First-principles data

the study of adsorption in HSE06+D4 (starting from r2SCAN's structures) gives N4 Y1 Zr4(310) surface in I4/m, no. 87 an oxygen adsorption energy E_ads at the HSE06-D4 level of -3.27 eV.

the study of adsorption in HSE06+D4 (starting from r2SCAN+rVV10's structures) predicts that CuAu-I ordered In0.5Ga0.5As(112) surface has an oxygen adsorption energy E_ads at the HSE06-D4 level of 1.03 eV, a sulfur adsorption energy E_ads at the HSE06-D4 level of -0.08 eV and a difference in adsorption energies ΔE_ads(O) − ΔE_ads(S) from D4-corrected HSE06 of 1.104 eV.

the study of adsorption in HSE06+D4 (starting from r2SCAN's structures) gives Hf1 N2 Th1(10-14) surface in R-3m, no. 166 (slab: large) an oxygen adsorption energy E_ads at the HSE06-D4 level of -1.995 eV.